Simulation summary

Cu3SiS4 in I-42m was studied in phonons alone in r2SCAN, at 300 K, where its r2SCAN electron mean free path at 300 K, including any spin-orbit correction equals 3.9 nm and its r2SCAN electron-phonon resistivity at 300 K, SOC-corrected where applicable equals 59.51 micro-ohm cm. BiCuS2 in Pnma was studied in AMSET without the carriers' screening of phonons (r2SCAN's bands fitted to HSE06's, with spin-orbit coupling), where its relative contribution of polar optical phonons to electron scattering in the pure crystal at 600 K equals 90 %, its ratio of the maximum n-type power factor along the best axis to the worst-axis power factor at the same carrier concentration (AMSET, 600 K) equals 17.0, its AMSET-calculated best-axis power factor (PF) at 600 K, maximized over electron concentration equals 59.9 μW/(cm K²), its electron conductivity σ_n at 600 K (10¹⁹ electrons/cm³, AMSET) equals 15 S/cm and its μ_e (n = 10¹⁹ cm⁻³, 600 K, AMSET) equals 9 cm² V⁻¹ s⁻¹. Within r2SCANh, Cu3GeO4 in P2/m is found to have a heat of formation of -1.08 eV atom⁻¹. K2NiF4-type Ba2SnO4 (wavelength: 193, thickness: 2000, diameter: 80, bias: 5, gap: HSE06, bands: semilocal) was studied in AMSET (on r2SCAN's bands), where its μ_e in the photodiode equals 51.3 cm² V⁻¹ s⁻¹ and its photodiode hole mobility μ_h equals 3.7 cm² V⁻¹ s⁻¹. La2MnHfO6 in P2_1/c was studied in r2SCAN+U, where its bulk modulus B_0 equals 152 GPa. The (2-1-13) facet of KNaSn2Cl6 in R3 was studied in r2SCAN+rVV10, where its surface formation energy equals 0.21 J/m2. Zn3Ru8Te19 in Cmc2_1 was studied in r2SCAN+rVV10, where its theoretical density equals 8.04 g/cc, its formation energy with respect to competing phases equals 40 meV atom⁻¹ and its cohesive energy equals 3.94 eV atom⁻¹. Within anisotropic Eliashberg theory in r2SCAN, Ti4N3 in C2/m is found to have a T_c (anisotropic Eliashberg, r2SCAN, any SOC correction included) of 0.9 K. Ba4PbBi2SnO12 in R-3 was studied in r²SCAN, where its minimum plasma frequency over polarization directions equals 2.57 eV, its principal plasma energy ratio ħω_p,mid/ħω_p,max equals 1, its flat-surface solar absorptance equals 73 %, its visible light transmittance of a film 200 nm thick equals 6 %, its plasmonic FOM (−Re ε/Im ε) at 555 nm equals 0.00 and its spectral reflectance at 555 nm equals 13 %. Mg2SeS in P-4m2 was studied in r²SCAN, where its bulk modulus B_0 equals 54 GPa. Ta2NbC2N in P63/mmc was studied in r²SCAN, where its theoretical density equals 12.36 g/cc, its formation energy with respect to competing phases equals 57 meV atom⁻¹, its cohesive energy equals 7.91 eV atom⁻¹ and its density of states at the Fermi energy equals 0.25 per eV per atom. Within Boltzmann equation in PET-OMat, on a structure that the potential relaxed and DFT didn't, DyAlO3 in Pnma (temperature: 300) is found to have a mean lattice thermal conductivity κ_L at 300 K (BTE, machine learning potential) of 9.09 W m⁻¹ K⁻¹, a largest eigenvalue of the κ_l tensor at 300 K (MLIP + BTE) of 9.91 W m⁻¹ K⁻¹, a min. principal κ_L (300 K, BTE, MLIP) of 7.64 W m⁻¹ K⁻¹, a MLIP-based Boltzmann-transport lattice thermal conductivity anisotropy (highest/lowest direction) at 300 K of 1.30, a κ_L,avg (300 K, isotopically pure, BTE, MLIP) of 9.12 W m⁻¹ K⁻¹ and a mean relative phonon linewidth at 300 K (BTE, machine-learning potential) of 1.70 %. Y2Mo4O15 in P21/c was studied in r2SCAN's bands fitted to HSE06's (with spin-orbit coupling), where its HSE06+SOC band gap of the bands used equals 4.80 eV. Within HSE, Pd3Pt5Se8 in Pm is found to have a theoretical bandgap energy of 0.85 eV. Within r²SCAN, Mg6Zn2NiO9 in P-3m1 is found to have a largest site-resolved magnetic moment of 1.63 μB, a volume magnetization μ_0M of 0.00 T and a FM stabilisation energy against the most favourable competing order of -2 meV per magnetic atom. CsHf6O2(CN2)3F15 in P3m1 was studied in r²SCAN, where its theoretical density equals 5.15 g/cc, its formation energy with respect to competing phases equals 31 meV atom⁻¹ and its cohesive energy equals 6.21 eV atom⁻¹.